[r²SCAN] monoclinic Fr₃YLu₂S₆ in C2/m, at 2 GPa (remark: doubtful): mean electron effective mass = 0.43 electron masses
[PET-MAD-S 1.6 (machine-learned potential)] trigonal CaInAlF₆ in P312 (remark: without LO-TO splitting): highest zone-center phonon frequency = 554 cm⁻¹
[HISS] orthorhombic TaSe₅ in Cmcm, at 4.5 GPa: calculated band gap = 0.0 eV
[optB88-vdW] monoclinic C₂₈H₁₆S₂ in P2₁/c, at 1.5 GPa: calculated smallest direct gap = 1.977 eV
[HSE] K3AuS2 in R32: volume = 40 Å³ per atom
[TPSS] trigonal CoNiV₂Sb₄ in P3̄m1: density of states within about 0.2 eV of the Fermi level = 0.763 states/eV per atom
[LAK] rhombohedral AsSnPS₆ in R3: mean electron effective mass = 0.34 electron masses
[GGA-PBEsol] Cd3PbS2Te2 in Pm: formation energy = -0.3 eV per atom
[PET-MAD-S 1.6 (machine-learned potential)] hexagonal Zr₅Sb₄ in P6₃/mcm: volume = 22 Å³ per atom
[HISS] tetragonal TiRhCoIn in I4̄m2: net magnetic moment = 0.0 μB per atom
[HSE] monoclinic MoIr₃Pt₂ in C2/m: formation energy = -0.1 eV per atom
[r²SCAN] tetragonal YRh₂GaGe in P4/nmm: volume = 18 Å³ per atom
[LDA] cubic Co₈Fe₄AlSi₃ in Pm3̄m: net magnetic moment = 1.3 μB per atom
[MACE-MPA-0 (machine-learned potential)] ScPt3Ge in P4mm: bulk modulus = 115 GPa
[PBEsol+DMFT] TiCo5 in F-43m: calculated band gap = 0.0 eV
[HSE] Zn5SeTe4 in I-4m2: calculated band gap = 2.0 eV
[GGA-PBEsol] Mg2CdZn2Se5 in I-4m2, +3.6% uniaxial strain along [100]: calculated smallest direct gap = 1.371 eV
[PET-OMat-S (machine-learned potential)] orthorhombic V₇W₅ in Cmmm: formation energy = 0.0 eV per atom
[r²SCAN] Ba2PbS3 in P-3m1: formation energy = -1.8 eV per atom
[MS0] monoclinic Cd₃Hg₄SSe₆ in Cm (remark: doubtful: it includes the strain energy of another functional's geometry): formation energy = -0.4 eV per atom
[r²SCAN] M-type GdTaO₄ in C2/c: largest spin moment on one atom = 6.752 μB
[GGA-PBEsol] ZrMoCN in R3m, at 3 GPa: volume = 11 Å³ per atom
[vdW-DF2] monoclinic Al₂Ga₂SnO₈ in C2/m (remark: doubtful: it includes the strain energy of another functional's geometry): formation energy = -2.4 eV per atom
[GGA-PBEsol] YSc2Sn4 in Immm: volume = 25 Å³ per atom
[r2SCAN+rVV10] hexagonal Pd₂Au₃AgIn₃ in P6̄2m, at 10 GPa: density of states within about 0.2 eV of the Fermi level = 0.279 states/eV per atom
[r²SCAN] Ba4GaTaO8 in Cmmm (remark: doubtful): mean electron effective mass = 0.54 electron masses
[TASK] triclinic AgGaP₂SeS₅ in P1: mean electron effective mass = 0.55 electron masses
[GGA-PBEsol] tetragonal LaNiRuGe₂ in I4̄m2: volume = 18 Å³ per atom
[r²SCAN] monoclinic BaSiP₂O₈ in C2/m, -2.4% biaxial strain in the (001) plane (remark: doubtful: two programs disagree under PBEsol): energy relative to the unstrained cell = 13.98 meV/atom
[MACE-MPA-0 (machine-learned potential)] monoclinic La₆Bi₃PSe₂ in C2/m: shear modulus (Hill average) = 30.57 GPa, Young's modulus (Hill average) = 77.02 GPa, Poisson's ratio (Hill average) = 0.260, longitudinal speed of sound in a polycrystal = 3.645 km/s, transverse speed of sound in a polycrystal = 2.076 km/s, elastic Debye temperature = 216.0 K
[PBEsol+DMFT] Ru7Ir in I4/mmm: calculated band gap = 0.0 eV
[r²SCAN] MgHfPt4Ga2 in Amm2: formation energy = -0.9 eV per atom